Calculated properties

* diamond-cubic Ge (Fd-3m), chromium at a substitutional site (Cr_Ge), at the measured lattice, charge 0, spin 1, about Td symmetry, nucleus: Ge with 4 Ge at 2.45 Å, 7.97 Å from the atom with the most spin, mean of 12 alike: HSE06 (remark: may be spin-contaminated; the isotropic part lacks core polarization) principal ⁷³Ge hyperfine value (smallest in size) 0.86 MHz, principal ⁷³Ge hyperfine value (middle in size) 0.86 MHz, principal ⁷³Ge hyperfine value (largest in size) 1.68 MHz